First-principles data

Na_{Pb} (next to 6 Te) in Pb5STe4 [No. 12] (1 out of 15) was studied in r2SCAN (remark: doubtful: the k-mesh, or the interpolation on it, may be too coarse), where its cell length a equals 15.06 Å, its unit cell dimension b equals 4.532 Å and its lattice parameter c equals 11.04 Å.

Be_{Zn} in LiNbO3-type zinc metastannate [No. 161] (1 out of 8) was studied in HSE06 (remark: doubtful: it includes the strain energy of another functional's geometry), where its energy of substitution equals -1.6 eV.

Within PBEsol, the (11-20) surface of MgPbSnSe3 [P3m1] (8.3 Å film) is found to have a γ_surf of 0.4 J m-2.

the (100) TiBi2 surface [No. 70] (8.6 Å thick film) was studied in PBEsol, where its work function φ equals 4.2 eV.

Mo_{Al} in Ti3AlC [No. 166] (1 out of 7) was studied in r2SCAN, where its energy of substitution equals 1.6 eV.

Within SCAN+rVV10, the (11-20) AgIn3 surface [No. 187] (6.5 Å thick film) (remark: doubtful: it includes the strain energy of another functional's geometry) is found to have a γ_surf of 0.4 J m-2.

Within HISS, a two-dimensional (2D) nanosheet of Pt4S3Se5 (remark: doubtful) is found to have an ionization potential (IP) of 6.6 eV.

V_{Mn}[0] (site 2 of 5) in TaMn3 [No. 156] (36-site supercell) was studied in PBEsol (remark: not the ground state), where its mean density of states in a window of roughly ±0.4 eV centred on E_F equals 1.291 states/eV per atom, its DOS spin polarization near E_F equals -2.00 %, its net magnetic moment of the simulation cell (spin only) equals 10.37 Bohr magnetons and its largest atomic spin magnetic moment equals 2.866 Bohr magnetons.

Within r2SCAN, S_{P} (site 1 of 2) in Y5HfP6 [No. 12] (1 out of 18) is found to have a cell length a of 6.847 Å, a unit cell dimension b of 11.84 Å, a lattice parameter c of 6.850 Å, an average distance from the dopant site to its 6 nearest neighbors of 2.840 Å and a lattice volume change on a per-atom basis of -0.353 %.

A neutral F vacancy in RaSnF6 [R-3] (24-atom cell, from the pure elements) was studied in HSE06, where its defect formation enthalpy ΔH_f equals 4.8 eV.

The (100) surface of GeSi3 [P-4m2] (5.8 Å film, hydrogen-capped) was studied in LDA, where its ionization potential (IP) equals 4.7 eV.

AgCd2BSe4 [No. 82] was studied in revTPSS, where its reciprocal of the direction-averaged inverse hole effective mass equals 0.204 m_e.